| Formula | Symmetry | Functional | Result |
|---|---|---|---|
| Sc6As3P2Se | C2/m | r2SCAN | formation energy per atom -1.70 eV per atom |
| Fr2AuCl5 | I4mm | r2SCAN+rVV10 | avg. Bader charge (Fr) 0.89 e; avg. Bader charge (Au) 0.80 e; avg. Bader charge (Cl) -0.51 e |
| C8H14O5 | P2_1 | r2SCAN+rVV10 | V/N 7.6 Å³/atom |
| K2Ag4Se3 | C2/m | r2SCAN | minimum silver–selenium bond distance d_min 2.59 Å; minimum potassium–selenium bond distance d_min 3.27 Å |
| CdPuO4 | Cmmm | r2SCAN+U | minimum plutonium–oxygen bond distance d_min 1.89 Å; minimum cadmium–oxygen bond distance d_min 2.19 Å |
| Ca2Rh2ZnSn3 | Cm | r2SCAN | elastic stiffness constant C44 61.6 GPa; elastic stiffness constant C55 37.8 GPa; elastic stiffness constant C66 27.9 GPa; elastic stiffness constant C15 2.7 GPa; elastic stiffness constant C25 1.2 GPa; elastic stiffness constant C35 5.0 GPa |
| orthorhombic perovskite CsCaI3 | - | r2SCAN+rVV10 | electric field gradient (EFG) V_zz at cesium nuclei 2.40 ×10²¹ V/m²; electric field gradient asymmetry η at the cesium nucleus 0.32; magnitude of C_Q(Cs) 0.199 MHz; highest nuclear quadrupole resonance frequency of cesium 0.042 MHz; electric field gradient (EFG) V_zz at calcium nuclei -0.22 ×10²¹ V/m²; electric field gradient asymmetry η at the calcium nucleus 0.71 |
| TaRhB | Cmcm | r2SCAN | net magnetization 0.039 T; spin polarization of the density of states at the Fermi level -16 % |